At the r²SCAN level, La₈LuSc₇SbAsSe₁₂S₈Br₂ (space group No. 1) shows an energy above the lowest-energy combination of other phases of 46 meV atom⁻¹.

According to r²SCAN, KGdH₄ (space group No. 62) has an energy above the lowest-energy combination of other phases of 12 meV atom⁻¹.

At the r²SCAN level, NaV2O5 (space group P-1) shows an energy above the lowest-energy combination of other phases of 8 meV atom⁻¹.

According to r²SCAN, KTl₃Zn₂B₄O₁₀ (space group No. 2) has an energy above the lowest-energy combination of other phases of 34 meV atom⁻¹.

At the r²SCAN+rVV10 level, Zr3Ti3Mo4Te3Se7S10 (space group P3) shows an energy above the lowest-energy combination of other phases of 29 meV atom⁻¹ and a density of states at the Fermi energy of 0.11 per eV per atom.

According to r²SCAN, NaCu₆O₈ (space group No. 225) has an energy above the lowest-energy combination of other phases of 72 meV atom⁻¹ and a density of states at the Fermi energy of 0.21 per eV per atom.

At the r²SCAN level, Ti₂BN (space group No. 63) shows an energy above the lowest-energy combination of other phases of 22 meV atom⁻¹ and a density of states at the Fermi energy of 0.31 per eV per atom.

According to r²SCAN, Co₂GeO₆ (space group No. 136) has an energy above the lowest-energy combination of other phases of 48 meV atom⁻¹ and a density of states at the Fermi energy of 0.18 per eV per atom.

At the r²SCAN level, UCr4C4 (space group I4/m) shows an energy above the lowest-energy combination of other phases of -39 meV atom⁻¹ and a density of states at the Fermi energy of 0.37 per eV per atom.

At the r²SCAN+rVV10 level, ordered Ga₀.₂Al₀.₈N (space group No. 160) shows an energy above the lowest-energy combination of other phases of 8 meV atom⁻¹ and an atomisation energy per atom of 5.68 eV atom⁻¹.

At the r²SCAN level, Ca₂₀Si₈O₃₃(CO₃)₃ (space group No. 1) shows an energy above the lowest-energy combination of other phases of 49 meV atom⁻¹ and an atomisation energy per atom of 6.12 eV atom⁻¹.

According to r²SCAN, Hf₄Tl₂GaN₂ (space group No. 187) has an energy above the lowest-energy combination of other phases of 114 meV atom⁻¹.

At the r²SCAN level, Li₂CoN (space group No. 164) shows an energy above the lowest-energy combination of other phases of -18 meV atom⁻¹.

At the r²SCAN level, ScMgHf₁₄C₈N₈ (space group No. 6) shows an energy above the lowest-energy combination of other phases of 23 meV atom⁻¹ and a density of states at the Fermi energy of 0.15 per eV per atom.

According to r²SCAN, La₃Cu₅ (space group No. 63) has an energy above the lowest-energy combination of other phases of 5 meV atom⁻¹ and a density of states at the Fermi energy of 0.61 per eV per atom.

According to r²SCANh, Sr₂₃CePoTe₇O₄₈ (space group No. 2) has an energy above the lowest-energy combination of other phases of 29 meV atom⁻¹.

At the r²SCAN level, Ba5IrO8 (space group P-1) shows an energy above the lowest-energy combination of other phases of 20 meV atom⁻¹.

According to r²SCAN, Ni₁₁Pt₂₀Cu₄Au₄Zn₃ (space group No. 65) has an energy above the lowest-energy combination of other phases of 18 meV atom⁻¹ and a density of states at the Fermi energy of 0.68 per eV per atom.

At the r²SCAN+rVV10 level, NiGaF₇ (space group No. 51) shows an energy above the lowest-energy combination of other phases of 48 meV atom⁻¹.

According to r²SCANh, Cu₁₅BeB₁₆PSe₃₁ (space group No. 1) has an energy above the lowest-energy combination of other phases of 39 meV atom⁻¹.

According to r²SCAN+rVV10, RhZnSb (space group No. 225) has an energy above the lowest-energy combination of other phases of 77 meV atom⁻¹ and a density of states at the Fermi energy of 0.60 per eV per atom.

At the HSE06+D3 level, Cu₂AuPS₄ (space group No. 121) (remark: with spin-orbit coupling) shows an energy above the lowest-energy combination of other phases of 42 meV atom⁻¹.

At the r²SCAN level, Zr8N9 (space group P-3m1) shows an energy above the lowest-energy combination of other phases of 67 meV atom⁻¹ and a density of states at the Fermi energy of 0.23 per eV per atom.

At the r²SCAN+U level, Cu₃GeTa₃O₁₁ (space group No. 167) shows an energy above the lowest-energy combination of other phases of 19 meV atom⁻¹.